Simulation summary

PBE run on ZnPbCdMgTe₄ (space group Cm, monoclinic), m/n superlattice, m = 2, n = 2 finished: average distance d_avg from Cd to the 4 nearest atoms = 2.879 Å, average distance d_avg from Pb to the 4 nearest atoms = 3.134 Å
PBEsol run on Hg₂CdMgTe₄ (space group Pm, monoclinic), m/n superlattice, m = 1, n = 1 finished: average distance d_avg from Cd to the 4 nearest atoms = 2.818 Å, average distance d_avg from Mg to the 4 nearest atoms = 2.792 Å